Simulation summary

With optB88-vdW//rev-vdW-DF2, we obtain for AlF₃_ads on molybdenum (110) (remark: the same calculation in rev-vdW-DF2 missed its lab check on binding energies) a harmonic-oscillator adsorption free energy at 10 Pa, 200 °C of -0.75 eV, a harmonic-oscillator adsorption free energy at 10 Pa, 300 °C of -0.51 eV and a harmonic-oscillator adsorption free energy at 10 Pa, 400 °C of -0.27 eV.
With r2SCAN+rVV10, we obtain for Mg substituting for Al at the 180° domain wall on (101̄0) in wurtzite AlN (the zigzag inversion boundary IDB*, at +2% biaxial strain across the polar axis, charge -1, one defect per 93 Å² of wall, wall moving held flat) (remark: not checked against measurements; uncorrected for its images' field, which can attract the wall) an Ea for the wall step through the defect, easier direction of 2.397 eV, a barrier to the wall stepping through the defect in the less favourable direction of 2.607 eV, an Ea for domain-wall motion past the defect (overall, easy direction) of 2.651 eV and an Ea for domain-wall motion past the defect (overall, hard direction) of 2.676 eV.